At the ωB97X-D3(BJ) level, gaseous Si(tBu)Cl2⁺ (singlet, cation of: (tert-butyl)dichlorosilicon) shows a charge on the Si atom from Hirshfeld population analysis (HPA) of 0.60 e, a t-butyl Hirshfeld charge of 0.26 e and a Hirshfeld partial charge on each chlorine atom of 0.07 e.
According to ωB97X-D3(BJ), gaseous Si(NMe2)3(OH)⁺ (doublet, cation of: tris(dimethylamino)(hydroxy)silane) has a charge on the Si atom from Hirshfeld population analysis (HPA) of 0.53 e, a lowest net charge (Hirshfeld) on an individual dimethylamide ligand of 0.04 e, a maximum Hirshfeld group charge q(NMe2) of an individual dimethylamido ligand of 0.26 e, a Hirshfeld charge on the OH ligand of -0.08 e, a Hirshfeld ρs(Si) of 0.01 and a minimum Hirshfeld spin population on a single dimethylamido ligand of 0.00.
At the ωB97X-D3(BJ) level, gaseous SiBrI⁻ (doublet, anion of: bromoiodosilylene) shows a charge on the Si atom from Hirshfeld population analysis (HPA) of -0.27 e, a charge on the Br atom from Hirshfeld population analysis (HPA) of -0.35 e, a charge on the I atom from Hirshfeld population analysis (HPA) of -0.38 e, a Hirshfeld ρs(Si) of 0.82, a Hirshfeld ρs(Br) of 0.09 and a Hirshfeld ρs(I) of 0.09.
At the ωB97X-D3(BJ) level, gaseous SiH(OMe)2⁻ (singlet, anion of: hydridodimethoxosilicon) shows a charge on the Si atom from Hirshfeld population analysis (HPA) of -0.12 e, a Hirshfeld charge on the terminal H atom bonded to the central Si of -0.17 e and a stockholder (Hirshfeld) charge per MeO ligand of -0.36 e.
According to ωB97X-D3(BJ), gaseous SiF4(thf) (name: tetrafluoro(tetrahydrofuran)silicon) has a charge on the Si atom from Hirshfeld population analysis (HPA) of 0.59 e, a lowest Hirshfeld partial charge on any F atom of -0.22 e, a most positive stockholder (Hirshfeld) charge of any F atom of -0.19 e and a Hirshfeld charge on the tetrahydrofuran ligand of 0.20 e.
According to ωB97X-D3(BJ), gaseous SiMe3(OAc) (name: (acetato)trimethylsilane) has a charge on the Si atom from Hirshfeld population analysis (HPA) of 0.45 e, a Hirshfeld charge on each CH3 ligand of -0.08 e and a Hirshfeld charge on the acetato ligand of -0.21 e.
According to ωB97X-D3(BJ), gaseous SiH(NMe2)2 (name: bis(dimethylamido)hydridosilicon) has a charge on the Si atom from Hirshfeld population analysis (HPA) of 0.26 e, a Hirshfeld charge on the terminal H atom bonded to the central Si of -0.09 e, a lowest net charge (Hirshfeld) on an individual dimethylamide ligand of -0.10 e, a maximum Hirshfeld group charge q(NMe2) of an individual dimethylamido ligand of -0.07 e, a Hirshfeld ρs(Si) of 0.67 and a Hirshfeld spin population on the terminal H atom bonded to the central Si of 0.08.
At the ωB97X-D3(BJ) level, gaseous SiF2I⁺ (singlet, cation of: difluoroiodosilyl radical) shows a charge on the Si atom from Hirshfeld population analysis (HPA) of 0.80 e, a Hirshfeld partial charge on each fluorine atom of -0.09 e and a charge on the I atom from Hirshfeld population analysis (HPA) of 0.38 e.